Simulation summary

Formula	Space group	Method	Result
tetragonal CsInBr3	I4/m, No. 87	r²SCAN+rVV10	magnetic moment per atom 0.00 μB per atom
tetragonal LaBiCo2O6	P4mm, No. 99	r²SCAN+U	magnetic moment per atom 0.00 μB per atom
Zr3RuIr2Sn3	I-4m2	DFT-r2SCAN	E_form -0.67 eV atom⁻¹
tetragonal BaNi2Si4	I4/mmm, No. 139	DFT-PBE	volumetric mass density 4.44 g cm⁻³; formation energy with respect to competing phases 142 meV per atom; E_coh per atom 4.54 eV atom⁻¹; D(E_F) 0.52 per eV per atom
rhombohedral NiPd	R-3m, No. 166	DFT-r2SCAN	volumetric mass density 10.48 g cm⁻³; E_coh per atom 4.30 eV atom⁻¹; D(E_F) 0.91 per eV per atom
monoclinic NaMn2F7	C2/c, No. 15	DFT-PBE	E_form -2.51 eV atom⁻¹
monoclinic (P3N3Br2Cl4)(Br2)	Cm, No. 8	r²SCAN+D4	volumetric mass density 2.75 g cm⁻³; formation energy with respect to competing phases 51 meV per atom
trigonal Ga4As2O9	P321, No. 150	r²SCAN+rVV10	volume 12.0 Å3/atom
cubic EuThIr4	F-43m, No. 216	DFT-r2SCAN	volumetric mass density 17.15 g cm⁻³; formation energy with respect to competing phases -44 meV per atom; E_coh per atom 6.87 eV atom⁻¹; D(E_F) 0.69 per eV per atom
Ni2GeO4	Fd-3m	DFT-r2SCAN	E_form -1.50 eV atom⁻¹
Y2CoRu3	R-3m	DFT-r2SCAN	volume 17.1 Å3/atom
orthorhombic NbVNi2B2	Pmn2_1, No. 31	DFT-r2SCAN	magnetic moment per atom 0.00 μB per atom
hexagonal Pt3Pb4Bi	P6_3/mmc, No. 194	DFT-r2SCAN	E_form -0.23 eV atom⁻¹
monoclinic KLaSiS4	P2_1, No. 4	DFT-r2SCAN	E_form -1.71 eV atom⁻¹
rhombohedral Sr3Sb4O13	R3m, No. 160	DFT-r2SCAN	volume 14.3 Å3/atom
cubic WMoC	P2_13, No. 198	DFT-PBE	E_form 0.16 eV atom⁻¹